DFT results

According to EAM (force field), Ta4W3 (space group Cm, monoclinic) has a mean atomic volume of 17 Å³ per atom.

According to r²SCAN, the (11-20) surface plane of BaSrO2 (space group P-6m2, hexagonal) (7.3 Å thin film) has a surface energy γ of 0.8 J m⁻².

At the HSE06 level, the (10-10) surface of Hf2NbC3 (space group P-3m1) (11.1 Å film) shows a calculated E_gap of 0.0 eV.

According to HSE06, the (010) surface of Li2TlCl3 (space group Immm) (5.1 Å film) has a calculated direct band gap of 5.559 eV.